DFT results

RS-DDH predicts that ordered Sn₀.₃₇₅Si₀.₆₂₅ [I4̄2m] has a calculated widest gap near the Fermi level of 0.893 eV and a calculated gap between filled and empty levels of 0.893 eV.

DD-RSH-CAM gives Au(Ge) (4-fold site) in titanite-type CaGe₂O₅ [C2/c] (1 out of 8) a calculated widest gap near the Fermi level of 2.760 eV, a calculated gap between filled and empty levels of 2.760 eV, a net spin moment of the cell of 1 μB and a largest spin moment on one atom of 0.208 μB.

MACE-MPA-0 (machine-learned potential) predicts that Be₂Hf [P6/mmm] has a formation energy of -0.18 eV/atom.

r2SCAN gives Y(Hf) (site 3 of 3) in Hf₅RuZn₄ [P4/mmm] (dopant: Y, 10%) a lattice constant a of 3.292 Å, a lattice constant c of 16.47 Å, a mean distance from the doped site to its 14 nearest neighbours of 3.103 Å and a change in volume per atom of 2.170 %.